Task: estimate the r²SCAN+rVV10 on rev-vdW-DF2 geometries result for an ordered monolayer of the alkyne C6H10 (R-C≡CH → RCC* + ½ H2, R = butyl) on uncoated RuAl(110) substrate (2-molecule cell, 3.19 molecules/nm²) (remark: not checked against measurements; r2SCAN+rVV10's magnetism here may be an artefact).
Answer: ΔE$_{rxn}$ per molecule (vs uncoated surface + gas, negative if favourable) -2.60 eV and surface work function prior to functionalisation 4.82 eV

Q: What does optB88-vdW on rev-vdW-DF2 geometries give for an ordered monolayer of the phosphonic acid C12H27O3P (R-PO(OH)2 → RPO3H* + ½ H2, R = dodecyl) on unmodified platinum (111) (1-molecule cell, 3.75 molecules/nm²) (remark: not checked against measurements)?
A: The ΔE$_{rxn}$ per molecule (vs uncoated surface + gas, negative if favourable) is -2.28 eV.

Q: What does BEEF-vdW on rev-vdW-DF2 geometries give for an ordered monolayer of the sulfonic acid C4H10O3S (R-SO3H → RSO3* + ½ H2, R = butyl) on unmodified silver (111) (2-molecule cell, 3.97 molecules/nm²) (remark: not checked against measurements)?
A: The ΔE$_{rxn}$ per molecule (vs uncoated surface + gas, negative if favourable) is -0.82 eV and the surface work function prior to functionalisation is 4.67 eV.

Q: What does r²SCAN+rVV10 on rev-vdW-DF2 geometries give for an ordered monolayer of the amine C10H6F17N (R-NH2 → RNH2*, R = 1H,1H,2H,2H-perfluorodecyl) on clean wurtzite ZnO(10-10) (1-molecule cell, 1.99 molecules/nm²) (remark: not checked against measurements)?
A: The ΔE$_{rxn}$ per molecule (vs uncoated surface + gas, negative if favourable) is -2.47 eV.

Q: What does optB88-vdW on rev-vdW-DF2 geometries give for an ordered monolayer of the thiol C10H5F17S (R-SH → RS* + ½ H2, R = 1H,1H,2H,2H-perfluorodecyl) on unmodified rhodium (111) (1-molecule cell, 2.68 molecules/nm²) (remark: not checked against measurements)?
A: The ΔE$_{rxn}$ per molecule (vs uncoated surface + gas, negative if favourable) is -3.06 eV.